According to r²SCAN, Zr30In5CBi18 [R-3m] has a shear modulus of elasticity of 56 GPa and a Young's modulus of 141 GPa. At the r²SCAN level, CsRb2SeF [Pna21] shows a net spin moment of 0.00 Bohr magnetons per atom. According to HSE06+D3, Ti15P2S31 [R3m, rhombohedral] has a computed energy gap of 0.09 eV. At the r2SCAN+rVV10 level, the (001) surface plane of ThBi2O4Te [P4/mmm, tetragonal] shows a valence band maximum below the vacuum level of 4.91 eV. According to r2SCAN+rVV10, Ba2Tl2Te3 [I2_13, cubic] has a theoretical density of 6.39 g/cm³, a decomposition energy ΔEd (compound minus competing phases) of 91 meV per atom and a cohesive energy of the solid of 3.65 eV/atom. According to evGW0, Ba2AlTaO6 (barium aluminum tantalate) [Fm-3m, cubic] has a computed energy gap of 5.99 eV. According to r²SCAN, Zr6K2O4N5 [C2/m, monoclinic] has a theoretical density of 5.09 g/cm³, a cohesive energy of the solid of 6.46 eV/atom and a density of states at the Fermi level of 0.266 per eV per atom. According to r2SCAN+U+rVV10, the (021) surface plane of CuCr2O8H2 [P2_1/c, monoclinic] has a specific surface energy of 0.30 J/m2. At the r2SCAN+rVV10 level, the (211) surface plane of IrMg [Pm-3m, cubic] shows a vacuum work function of 4.23 eV. According to r²SCAN, SnHfO4 [Amm2, orthorhombic] has a computed energy gap of 2.27 eV. According to r²SCAN, Sn3GeP4O16 [P2_1, monoclinic] has a ΔHf of -2.10 eV/atom. According to a hydrogen-like model (on r2SCAN+rVV10's band mass), a Sb dopant on a Te site in CuTe2O4I [Pca2_1, orthorhombic] (remark: a hydrogen-like estimate) has a dopant acceptor ionisation energy from the valence-band edge of 0.14 eV and an ionization energy of the deepest defect level, measured from the nearer band edge of 0.14 eV. According to phonons at Γ and the response to a field (r2SCAN+rVV10), Cd3I5 [C2/m, monoclinic] (temperature: 300, carriers: holes, doping: 19) has a static permittivity entered in the AMSET transport calculation of 9.4 and an effective polar phonon energy of 16 meV. At the DD-RSH-CAM level, SnCs2F4 [Cmcm, orthorhombic] shows a computed fundamental gap at the DD-RSH-CAM level of 4.23 eV. At the HSE06 level, CaHfS3 (calcium hafnium sulfide) [Pnma, orthorhombic] shows a computed energy gap of 2.33 eV. At the r²SCAN level, the (301) surface plane of In2Zr6C [Fm-3m, cubic] shows a specific surface energy of 1.76 J/m2. According to r²SCAN, Lu3BiS6 [Ia-3] has a theoretical density of 6.17 g/cm³ and a cohesive energy of the solid of 5.12 eV/atom. At the HSE06 level, MgSr2N2 [I4/mmm, tetragonal] shows a computed smallest direct gap of 0.31 eV and a computed Eg (with SOC) of 0.27 eV. At the r2SCAN+rVV10 level, the (010) surface plane of PdBa2H4 [Pnma, orthorhombic] shows a specific surface energy of 0.62 J/m2. According to r2SCAN+rVV10, AlMg3CuTe5 [P3m1, trigonal] has a volume of 26.6 Å3/atom. At the r2SCAN+D4 level, the (0001) surface plane of Sb4Te [R-3m, rhombohedral] shows a specific surface energy of 0.16 J/m2. According to r²SCAN, NbTaSi4 [P6_422, hexagonal] has a net spin moment of 0.00 Bohr magnetons per atom. At the r2SCAN+rVV10 level, Th2CsAs3 [P-3m1, trigonal] shows a ΔHf of -1.32 eV/atom. According to r²SCAN, NiCo3As12 [R-3, rhombohedral] (remark: the magnetic order is undecided) has a net spin moment of 0.04 Bohr magnetons per atom.